Simulation summary

At the revTPSS level, Ti$_{3}$CoPt$_{2}$Si$_{3}$ (P3m1) (+1% (0001) biaxial strain) shows an average DOS within approximately ±0.2 eV of the Fermi level of 0.596 states/eV per atom. At the HISS level, Zr$_{6}$Ge$_{2}$N (P$\bar{3}$1m) (-1% (11$\bar{2}$0) biaxial strain) shows an average DOS within approximately ±0.2 eV of the Fermi level of 0.451 states/eV per atom, an E$_{strained}$ − E$_{unstrained}$ of -0.316 meV per atom and a direction-averaged in-plane stress σ$_{ip}$ (positive for tension) of -0.864 GPa.